Calculated properties

Compound & Space group & System & Method & Remark & Result \\
\hline
bare monoclinic-phase HfO2 (001) substrate & - & surface Hf atom (bonded to 6 O, and to F of the adsorbate; 1.1 Å below the adsorbate-free surface's top heavy atom; Hf-O 1.97 to 2.62 Å, Hf-adsorbate F 2.16 Å) beside reacted hexafluorobutadiene (split into C4F4 (on Hf and O) and 2 × F (on Hf)), coverage 0.95 per nm² & PBEsol ΔSCF on r2SCAN+rVV10 geometries & its lab check passed, but had no case like this; the surface is metastable, as it has a lower form; other products may be lower; less sure for a transition metal in a compound & Hf 4f7/2 binding energy shift relative to the substrate peak -0.26 eV \\
ordered Hf0.5Zr0.5O2 & Cmmm & Ce on the Hf site & G0W0 from r2SCAN + r2SCAN relaxation energies & less sure for a partly filled d or f shell; the host's gap may be too narrow; not converged with the cell's size; not checked against measurements & charge-state transition level (0/-1) referenced to the VBM 3.46 eV \\
Al3Zr & I4/mmm & isolated 1.08 nm thick (001) slab, D023 structure, 7 atomic layers, both faces Al-terminated and cut 2.14 Å above the next Al/Zr layer & PBEsol on rescaled r2SCAN geometries & this method missed its lab check on elements' work functions & Φ 4.32 eV \\
clean TiN(100) surface & - & surface Ti atom (bonded to 5 N, and to O of the adsorbate; 0.1 Å above the adsorbate-free surface's top heavy atom) beside intact adsorbed SOCl2, coverage 0.86 per nm² & r2SCAN ΔSCF on r2SCAN+rVV10 geometries & its lab check passed, but had no case like this; partly dissociated, with a bond stretched by over 18%; at best metastable, as a reacted form is lower & Ti 2p3/2 binding energy shift relative to the substrate peak 0.48 eV; ΔBE_initial(Ti 2p3/2) vs. substrate peak 0.46 eV; final-state contribution to the Ti 2p3/2 core-level shift relative to the substrate peak 0.02 eV \\
gas-phase dissociative electron attachment e⁻ + SeH(NHtBu) → SeH⁻ + NHtBu & - & - & r2SCAN-D4//ωB97X-D3(BJ) & not checked against measurements & thermochemical threshold E_th(0 K) -0.05 eV \\
overall reaction Pt(CH3)2(CO)2(g) + HCHO(g) = Pt(s) + 3CO(g) + 2CH4(g) & - & - & optB88-vdW//rev-vdW-DF2 & this method missed its lab check, putting depositions too far uphill & electronic contribution to the reaction energy -0.44 eV; Gibbs free energy of reaction at 200 °C and 1 bar partial pressure of each gas -2.35 eV; Gibbs free energy of reaction at 300 °C and 1 bar partial pressure of each gas -2.72 eV; Gibbs free energy of reaction at 400 °C and 1 bar partial pressure of each gas -3.07 eV \\
pristine (-111) facet of monoclinic-phase ZrO2 & - & ordered monolayer of the thiol C6H5F9S (R-SH → RS* + H*, R = 1H,1H,2H,2H-perfluorohexyl, H* on a surface anion), 2.25 molecules per nm², 1 per cell & optB88-vdW on rev-vdW-DF2 geometries & not checked against measurements & energy change per molecule on reaction of the gas with the uncoated surface (negative if energy is released) -2.22 eV \\
α-Al2O3 & - & Co on the Al site, charge +1, spin 1/2, about C3 symmetry, nucleus: O with 3 Al at 1.88 to 2.01 Å and 1 Co at 1.90 Å, 1.9 Å from the atom with the most spin, mean of 3 alike & DFT-HSE06 & - & isotropic part of the ¹⁷O hyperfine tensor 0.06 MHz; anisotropic ¹⁷O hyperfine coupling constant b (A∥ = a + 2b) 6.24 MHz; ¹⁷O NQCC -5.06 MHz; asymmetry parameter of the electric-field-gradient (EFG) tensor 0.64; ∫(ρ↑ − ρ↓) dV over the atom's Voronoi cell -0.027 electrons; p-projected spin magnetization within the atom's PAW sphere -0.025 electrons \\
an extra Ir atom in amorphous ZrO2 & - & charge -1, Fermi level at mid-gap, mean over cells' lowest sites & DD-PBE0 on r2SCAN geometries & not checked against measurements; a learned potential made the glass & solution energy relative to a free iridium atom -2.49 eV \\
Al substituting for In near the a-Al2O3/a-In3GaZn2O8 interface & - & 0.7 Å into the amorphous In3GaZn2O8 from interface 1, at a site bonded to 5 O & DFT-HSE06 & one site in one model; shallow levels aren't counted & most stable charge state over the full E_F range of the a-In3GaZn2O8 bandgap 0.00 e \\
substitutional Ru on Si sites at the (113) twin boundary of C54-TiSi2 & - & one solute atom per 0.72 nm², with a the shortest axis and c the longest & RPBE & not checked against measurements; the fracture surfaces are metastable & Rice-Wang change in work of separation per solute atom, solute at its most stable site on either fracture surface (negative if embrittling) 0.34 eV \\
a-In–Ga–Zn–O with cation ratio In:Ga:Zn = 1:3:2 & - & O atom (bonded to 1 Ga and 2 Zn; 3.11 Å from the defect) at an O vacancy (charge +2; the missing O was bonded to 3 Ga; nearest metals Ga at 1.9 Å, Ga at 2.1 Å, Ga at 2.4 Å, Ga at 3.3 Å and Ga at 3.3 Å) & DFT-r2SCAN & such values missed their lab check; a learned potential made the glass; includes a lasting rearrangement of the glass & C_Q (e²qQ/h) of ¹⁷O 4.36 MHz; EFG tensor asymmetry 0.42 \\
gaseous AgH & - & name: silver monohydride & binary-encounter-Bethe (BEB) theory on G0W0 levels//ωB97X-D3(BJ) & not checked against measurements & σ_ion (total, electron impact, 70 eV) 6.35 Å²; σ_ion (total, electron impact, 100 eV) 6.28 Å²; σ_ion (total, electron impact, 200 eV) 5.26 Å²; σ_ion (total, electron impact, 500 eV) 3.28 Å²; σ_ion (total, electron impact, 1000 eV) 2.04 Å² \\
AlH3 on Al-terminated Ni2Al3(10-11) & - & - & r2SCAN+rVV10//rev-vdW-DF2 & the same calculation in rev-vdW-DF2 missed its lab check on binding energies & ΔG of adsorption at 200 °C and a pressure of 10 Pa, harmonic adsorbate model -1.39 eV; ΔG of adsorption at 300 °C and a pressure of 10 Pa, harmonic adsorbate model -1.13 eV; ΔG of adsorption at 400 °C and a pressure of 10 Pa, harmonic adsorbate model -0.88 eV \\
the reaction CH2CHCH* → CHCHCH* + H* on Rh(100) & - & - & rev-vdW-DF2 & - & length of the breaking C-H bond in the transition state 1.59 Å; imaginary frequency of the transition state (magnitude, rigid slab) 765 1/cm; Bader charge on the adsorbate in the transition state (net) -0.32 e; ZPE correction to the forward barrier -0.11 eV \\
CH3CH2CH3 adsorbed on Al/Cu-terminated η2-CuAl(001) (axes b < c < a) & - & - & RPBE//rev-vdW-DF2 & the same calculation in rev-vdW-DF2 missed its lab check & adsorption energy E_ads (negative = bound) 0.15 eV; ΔE_f [CH4(g)/H2(g) reference] 1.75 eV \\